DFT results

Task: estimate the scalar-relativistic CCSD(T) result for the C–Br pair (neutral atoms, isolated) (lowest electronic state found, head-on collision, vs. center-of-mass energy) (remark: not checked against measurements).
Answer: distance of closest approach (at 1 eV) 1.385 Å, distance of closest approach (at 3 eV) 1.328 Å, distance of closest approach (at 10 eV) 1.206 Å, distance of closest approach (at 30 eV) 1.039 Å, distance of closest approach (at 100 eV) 0.808 Å and distance of closest approach (at 300 eV) 0.579 Å

Q: What does scalar-relativistic r²SCAN give for the Zn–La pair (neutral atoms, isolated) (lowest electronic state found, head-on collision, vs. center-of-mass energy) (remark: not checked against measurements; r2SCAN's free La atom has a configuration that isn't the lowest in CCSD(T))?
A: The distance of closest approach (at 1 eV) is 2.219 Å, the distance of closest approach (at 3 eV) is 2.013 Å, the distance of closest approach (at 10 eV) is 1.711 Å, the distance of closest approach (at 30 eV) is 1.424 Å and the distance of closest approach (at 100 eV) is 1.121 Å.

Q: What does scalar-relativistic CCSD(T) give for an isolated pair of neutral I and Hg atoms (lowest electronic state found, head-on collision, by centre-of-mass energy) (remark: not checked against measurements)?
A: The distance of closest approach (at 1000 eV) is 0.782 Å and the distance of closest approach (at 3000 eV) is 0.574 Å.

Task: estimate the scalar-relativistic MP2 result for the H–Sc pair (neutral atoms, isolated) (lowest electronic state found, head-on collision, vs. center-of-mass energy) (remark: not checked against measurements).
Answer: distance of closest approach (at 1000 eV) 0.1379 Å and distance of closest approach (at 3000 eV) 0.0658 Å

Task: estimate the scalar-relativistic CCSD(T) result for the Be–Mo pair (neutral atoms, isolated) (lowest electronic state found, head-on collision, vs. center-of-mass energy) (remark: not checked against measurements).
Answer: distance of closest approach (at 1000 eV) 0.3529 Å and distance of closest approach (at 3000 eV) 0.211 Å

Q: What does scalar-relativistic Hartree-Fock give for an isolated pair of neutral Zn and In atoms (lowest electronic state found, head-on collision, by centre-of-mass energy) (remark: not checked against measurements)?
A: The distance of closest approach (at 1000 eV) is 0.628 Å and the distance of closest approach (at 3000 eV) is 0.4538 Å.

Q: What does scalar-relativistic LDA give for an isolated pair of neutral F and Pt atoms (lowest electronic state found, head-on collision, by centre-of-mass energy) (remark: not checked against measurements; lacks spin-orbit coupling, which matters here)?
A: The distance of closest approach (at 1 eV) is 1.411 Å, the distance of closest approach (at 3 eV) is 1.369 Å, the distance of closest approach (at 10 eV) is 1.272 Å, the distance of closest approach (at 30 eV) is 1.126 Å, the distance of closest approach (at 100 eV) is 0.914 Å and the distance of closest approach (at 300 eV) is 0.708 Å.

Q: What does scalar-relativistic r²SCAN give for an isolated pair of neutral Y and In atoms (lowest electronic state found, head-on collision, by centre-of-mass energy) (remark: not checked against measurements)?
A: The distance of closest approach (at 1000 eV) is 0.692 Å and the distance of closest approach (at 3000 eV) is 0.4871 Å.

Q: What does scalar-relativistic r²SCAN give for the Rh–Cd pair (neutral atoms, isolated) (lowest electronic state found, head-on collision, vs. center-of-mass energy) (remark: not checked against measurements)?
A: The distance of closest approach (at 1 eV) is 2.061 Å, the distance of closest approach (at 3 eV) is 1.931 Å, the distance of closest approach (at 10 eV) is 1.715 Å, the distance of closest approach (at 30 eV) is 1.476 Å, the distance of closest approach (at 100 eV) is 1.195 Å and the distance of closest approach (at 300 eV) is 0.940 Å.

Task: estimate the scalar-relativistic CCSD(T) result for the F–Ba pair (neutral atoms, isolated) (lowest electronic state found, head-on collision, vs. center-of-mass energy) (remark: not checked against measurements; a point of its curve is missing).
Answer: distance of closest approach (at 1000 eV) 0.4935 Å

Task: estimate the scalar-relativistic MP2 result for an isolated pair of neutral Li and Br atoms (lowest electronic state found, head-on collision, by centre-of-mass energy) (remark: not checked against measurements).
Answer: distance of closest approach (at 1000 eV) 0.2847 Å

Task: estimate the scalar-relativistic ωB97M-V result for the Fe–Tc pair (neutral atoms, isolated) (lowest electronic state found, head-on collision, vs. center-of-mass energy) (remark: not checked against measurements).
Answer: distance of closest approach (at 1 eV) 1.817 Å, distance of closest approach (at 3 eV) 1.602 Å, distance of closest approach (at 10 eV) 1.399 Å, distance of closest approach (at 30 eV) 1.218 Å, distance of closest approach (at 100 eV) 0.998 Å and distance of closest approach (at 300 eV) 0.797 Å

Task: estimate the scalar-relativistic LDA result for the Co–Re pair (neutral atoms, isolated) (lowest electronic state found, head-on collision, vs. center-of-mass energy) (remark: not checked against measurements).
Answer: distance of closest approach (at 300 eV) 0.846 Å, distance of closest approach (at 1000 eV) 0.643 Å and distance of closest approach (at 3000 eV) 0.4685 Å

Q: What does scalar-relativistic r²SCAN give for an isolated neutral Sn–Sn atom pair (lowest electronic state found, head-on collision, vs. center-of-mass energy) (remark: not checked against measurements)?
A: The distance of closest approach (at 1000 eV) is 0.728 Å and the distance of closest approach (at 3000 eV) is 0.526 Å.

Task: estimate the scalar-relativistic CCSD(T) result for an isolated neutral Y–Y atom pair (lowest electronic state found, head-on collision, vs. center-of-mass energy) (remark: not checked against measurements).
Answer: distance of closest approach (at 1000 eV) 0.644 Å

Q: What does scalar-relativistic CCSD(T) give for the Al–Rb pair (neutral atoms, isolated) (lowest electronic state found, head-on collision, vs. center-of-mass energy) (remark: not checked against measurements)?
A: The distance of closest approach (at 1000 eV) is 0.502 Å and the distance of closest approach (at 3000 eV) is 0.3268 Å.

Q: What does scalar-relativistic Hartree-Fock give for the Na–Co pair (neutral atoms, isolated) (lowest electronic state found, head-on collision, vs. center-of-mass energy) (remark: not checked against measurements)?
A: The distance of closest approach (at 3000 eV) is 0.2739 Å.

Task: estimate the scalar-relativistic PBE0 result for the S–Cs pair (neutral atoms, isolated) (lowest electronic state found, head-on collision, vs. center-of-mass energy) (remark: not checked against measurements).
Answer: distance of closest approach (at 1000 eV) 0.585 Å and distance of closest approach (at 3000 eV) 0.3934 Å

Q: What does scalar-relativistic CCSD(T) give for an isolated pair of neutral W and Bi atoms (lowest electronic state found, head-on collision, by centre-of-mass energy) (remark: not checked against measurements; lacks spin-orbit coupling, which matters here)?
A: The distance of closest approach (at 1 eV) is 2.069 Å, the distance of closest approach (at 3 eV) is 1.986 Å, the distance of closest approach (at 10 eV) is 1.818 Å and the distance of closest approach (at 100 eV) is 1.304 Å.

Q: What does scalar-relativistic r²SCAN give for the H–Bi pair (neutral atoms, isolated) (lowest electronic state found, head-on collision, vs. center-of-mass energy) (remark: not checked against measurements)?
A: The distance of closest approach (at 300 eV) is 0.3904 Å, the distance of closest approach (at 1000 eV) is 0.2321 Å and the distance of closest approach (at 3000 eV) is 0.1349 Å.

Q: What does scalar-relativistic ωB97M-V give for an isolated pair of neutral Rh and Ag atoms (lowest electronic state found, head-on collision, by centre-of-mass energy) (remark: not checked against measurements)?
A: The distance of closest approach (at 1000 eV) is 0.699 Å and the distance of closest approach (at 3000 eV) is 0.502 Å.

Q: What does scalar-relativistic ωB97M-V give for the Ar–Mo pair (neutral atoms, isolated) (lowest electronic state found, head-on collision, vs. center-of-mass energy) (remark: not checked against measurements)?
A: The distance of closest approach (at 1000 eV) is 0.557 Å and the distance of closest approach (at 3000 eV) is 0.3809 Å.

Q: What does scalar-relativistic Hartree-Fock give for the Zn–As pair (neutral atoms, isolated) (lowest electronic state found, head-on collision, vs. center-of-mass energy) (remark: not checked against measurements)?
A: The distance of closest approach (at 1000 eV) is 0.575 Å and the distance of closest approach (at 3000 eV) is 0.4002 Å.

Q: What does scalar-relativistic CCSD(T) give for an isolated pair of neutral Cr and Ge atoms (lowest electronic state found, head-on collision, by centre-of-mass energy) (remark: not checked against measurements)?
A: The distance of closest approach (at 1 eV) is 1.832 Å, the distance of closest approach (at 3 eV) is 1.701 Å, the distance of closest approach (at 10 eV) is 1.492 Å, the distance of closest approach (at 30 eV) is 1.264 Å, the distance of closest approach (at 100 eV) is 1.002 Å and the distance of closest approach (at 300 eV) is 0.763 Å.

Q: What does scalar-relativistic LDA give for an isolated pair of neutral Na and Hg atoms (lowest electronic state found, head-on collision, by centre-of-mass energy) (remark: not checked against measurements)?
A: The distance of closest approach (at 1 eV) is 2.173 Å, the distance of closest approach (at 3 eV) is 1.916 Å, the distance of closest approach (at 10 eV) is 1.598 Å, the distance of closest approach (at 30 eV) is 1.316 Å, the distance of closest approach (at 100 eV) is 1.027 Å and the distance of closest approach (at 300 eV) is 0.777 Å.

Q: What does scalar-relativistic r²SCAN give for the Ga–Se pair (neutral atoms, isolated) (lowest electronic state found, head-on collision, vs. center-of-mass energy) (remark: not checked against measurements)?
A: The distance of closest approach (at 1 eV) is 1.679 Å, the distance of closest approach (at 3 eV) is 1.614 Å, the distance of closest approach (at 10 eV) is 1.470 Å, the distance of closest approach (at 30 eV) is 1.270 Å, the distance of closest approach (at 100 eV) is 1.016 Å and the distance of closest approach (at 300 eV) is 0.802 Å.

Q: What does scalar-relativistic Hartree-Fock give for the Na–Ni pair (neutral atoms, isolated) (lowest electronic state found, head-on collision, vs. center-of-mass energy) (remark: not checked against measurements)?
A: The distance of closest approach (at 3 eV) is 1.913 Å, the distance of closest approach (at 10 eV) is 1.406 Å, the distance of closest approach (at 30 eV) is 1.119 Å, the distance of closest approach (at 100 eV) is 0.859 Å, the distance of closest approach (at 300 eV) is 0.627 Å and the distance of closest approach (at 1000 eV) is 0.4214 Å.

Task: estimate the scalar-relativistic ωB97M-V result for the Pd–Os pair (neutral atoms, isolated) (lowest electronic state found, head-on collision, vs. center-of-mass energy) (remark: not checked against measurements).
Answer: distance of closest approach (at 300 eV) 0.962 Å, distance of closest approach (at 1000 eV) 0.733 Å and distance of closest approach (at 3000 eV) 0.539 Å

Task: estimate the scalar-relativistic ωB97M-V result for the F–Lu pair (neutral atoms, isolated) (lowest electronic state found, head-on collision, vs. center-of-mass energy) (remark: not checked against measurements).
Answer: distance of closest approach (at 1 eV) 1.398 Å, distance of closest approach (at 3 eV) 1.361 Å, distance of closest approach (at 10 eV) 1.264 Å, distance of closest approach (at 30 eV) 1.106 Å, distance of closest approach (at 100 eV) 0.885 Å and distance of closest approach (at 300 eV) 0.688 Å

Q: What does scalar-relativistic r²SCAN give for the Cr–Te pair (neutral atoms, isolated) (lowest electronic state found, head-on collision, vs. center-of-mass energy) (remark: not checked against measurements)?
A: The distance of closest approach (at 1 eV) is 1.918 Å, the distance of closest approach (at 3 eV) is 1.829 Å, the distance of closest approach (at 10 eV) is 1.647 Å, the distance of closest approach (at 30 eV) is 1.410 Å, the distance of closest approach (at 100 eV) is 1.126 Å and the distance of closest approach (at 300 eV) is 0.864 Å.

Q: What does scalar-relativistic LDA give for the S–Os pair (neutral atoms, isolated) (lowest electronic state found, head-on collision, vs. center-of-mass energy) (remark: not checked against measurements; lacks spin-orbit coupling, which matters here)?
A: The distance of closest approach (at 1 eV) is 1.555 Å, the distance of closest approach (at 3 eV) is 1.516 Å, the distance of closest approach (at 10 eV) is 1.416 Å, the distance of closest approach (at 30 eV) is 1.260 Å and the distance of closest approach (at 100 eV) is 1.037 Å.

Task: estimate the scalar-relativistic CCSD(T) result for the N–Ar pair (neutral atoms, isolated) (lowest electronic state found, head-on collision, vs. center-of-mass energy) (remark: not checked against measurements).
Answer: distance of closest approach (at 1 eV) 2.161 Å, distance of closest approach (at 3 eV) 1.828 Å, distance of closest approach (at 10 eV) 1.218 Å, distance of closest approach (at 30 eV) 0.975 Å, distance of closest approach (at 100 eV) 0.749 Å and distance of closest approach (at 300 eV) 0.536 Å